| compound | system | theory | effective CN of Sc | mean Sc bond length [Å] | effective CN of Zr | mean Zr bond length [Å] | effective CN of O | mean O bond length [Å] |
|---|---|---|---|---|---|---|---|---|
| vacancy-compensated Sc-doped ZrO2 (monoclinic, P21/c) with 12.5% Sc on cation sites and 3.12% vacancies on O sites | clamped to the polar phase's (001) plane at -2% biaxial strain, in its own lowest orientation, one quasi-random Zr28Sc4O62 cell | r2SCAN+rVV10 | 6.1 | 2.101 | 6.5 | 2.114 | 3.4 | 2.113 |